Computed values

antipolar orthorhombic (Pbca) ZrO2 with Fe on 6.25% of the cation sites and compensating vacancies on 1.56% of the O sites (stress-free, one quasi-random Zr30Fe2O63 cell) was studied in r2SCAN+rVV10, where its effective CN of Fe equals 5.7, its average first-shell bond length of Fe equals 2.064 Å, its effective CN of Zr equals 6.8, its average first-shell bond length of Zr equals 2.145 Å, its effective CN of O equals 3.4 and its average first-shell bond length of O equals 2.138 Å. Within r2SCAN+rVV10, a single Co adatom at a B step (with a triangular microfacet) of Cu(111) (remark: this method missed its lab check on barriers) is found to have an upper-terrace surface diffusion activation energy, hop mechanism of 0.034 eV, a migration barrier along the step bottom, by hopping of 0.351 eV, a step-down diffusion barrier via the hopping mechanism, relative to the upper-edge site of 0.615 eV, an Ehrlich-Schwoebel (ES) barrier, hopping mechanism, as descent saddle minus terrace saddle of 0.581 eV, a downhill exchange barrier at the step, from the upper edge of 0.148 eV and an Ehrlich–Schwoebel barrier for exchange (step-descent saddle energy minus terrace saddle energy) of 0.114 eV.